Crystal & Symmetry & System & Functional & Remark & Result & experiment \\
\hline
Ti2CoNi2Si4 & P3m1 & - & PBEsol & without LO-TO splitting & top zone-centre optical mode 361 cm^-1 & - \\
ordered Ga₀.₂Al₀.₈P₀.₄As₀.₆ & Cm & - & HSE06 & - & calculated maximum gap around the Fermi energy 2.132 eV; calculated energy gap between occupied and unoccupied states 2.132 eV & - \\
AgTeO₃ & P2₁/m & Bi_Te defect (6-fold site), 1/8 substitution & r²SCAN+D3(BJ)-ATM & doubtful: it includes the strain energy of another functional's geometry & energy of substitution 1.4 eV & - \\
K2NiF4-type Ca₂SiO₄ & - & Sn_Ca defect, 1/10 substitution & r2SCAN & - & cell parameter a 3.583 Å; c 11.77 Å; average distance from the dopant site to its 9 nearest neighbors 2.554 Å; change in average atomic volume 1.501 % & - \\
TiNb₃C₂As₂ & P3m1 & (112̄0) face, film thickness 8.2 Å & BEEF-vdW & doubtful: it includes the strain energy of another functional's geometry & γ_surf 2.3 J/m^2 & - \\
CoPtNi₃ & R3m & (112̄0) face, film thickness 5.1 Å & HSE06 & doubtful: it includes the strain energy of another functional's geometry & γ_surf 1.8 J/m^2 & - \\
cubic ZrV₂O₇ & Pa3̄ & Hf_V defect, 1/8 substitution & r2SCAN & - & calculated maximum gap around the Fermi energy 2.797 eV; calculated energy gap between occupied and unoccupied states 0.000 eV & undoped ZrV2O7 (Pa-3): optical gap = 2.05 eV (ceramic, 298 K, UV-vis absorption) \\
MgPtAgGa & F4̄3m & (110) face, film thickness 11.1 Å & HSE06 & - & electron work function 4.4 eV & - \\
MgBeHg₆S₈ & F4̄3m & - & HSE12 & - & hole effective mass (harmonic mean over directions) 0.396 m₀ & - \\
Ba₈Cu₃Au₃Zn₂ & Fmm2 & - & LDA & - & DOS near EF (about ±0.4 eV) 0.759 states/eV per atom & - \\
Hf₂GaN & R3m & (112̄0) face, film thickness 9.5 Å & r2SCAN & - & DOS near EF (about ±0.2 eV) 0.490 states/eV per atom & - \\
Co₅GaC₂ & Immm & - & HSE06 & not the ground state; doubtful & V/N 10 Å^3/atom & - \\
Ba₂H₃Br & P3̄m1 & S_Br defect, 1/9 substitution & PBEsol & doubtful: the k-mesh, or the interpolation on it, may be too coarse & total spin magnetic moment of the cell 0.497 μB; maximum atom-resolved spin moment 0.045 μB & - \\
MoRu₂Si & P4/mmm & - & r²SCAN+SOC & - & DOS near EF (about ±0.4 eV) 0.561 states/eV per atom & - \\
Heusler HfPd₂Sn & - & - & MACE-MPA-0 (machine-learned potential) & - & ΔEf -0.7 eV per atom & - \\
CoNiPtSi₃ & Pm & - & HSEsol & doubtful: it includes the strain energy of another functional's geometry & mixing energy relative to CoNi₂Si₃ and CoPt₂Si₃ in the P21/m structure 7.717 meV per atom & - \\